First-principles data

hybrid DFT (HSE06) predicts that V_Ga near the Si3N4/Al0.25Ga0.75N interface on the polar faces of Al0.25Ga0.75N (site 0.7 Å inside Al0.25Ga0.75N from interface 1, where the metal face (0001) of Al0.25Ga0.75N meets Si3N4, with 4 N nearest neighbours) (remark: one site in one model; includes a wider rearrangement of the stack; this method missed its lab check) has a defect transition level (+1/-1) above E_V of Al0.25Ga0.75N of 2.20 eV, a thermodynamic transition level (+1/-1), energy below the conduction band edge of Al0.25Ga0.75N of 1.52 eV, a thermodynamic transition level ε(+1/-1) relative to the valence band maximum of amorphous Si3N4 of 1.45 eV and a conduction band minimum of amorphous Si3N4 minus the (+1/-1) charge transition level of 2.99 eV.
DFT (r2SCAN) predicts that an Al vacancy near the interface of a SiO2 layer on the polar faces of Al0.25Ga0.75N (3.9 Å into the Al0.25Ga0.75N from interface 2 (N-face (000-1) Al0.25Ga0.75N against SiO2), site bonded to 4 N) (remark: one site in one model; a metastable level in HSE06; the defect moves or rebonds away from this site; not converged with the cell's size; the same calculation in HSE06 missed its lab check) has a defect transition level (+3/+2) above E_V of Al0.25Ga0.75N of 0.64 eV.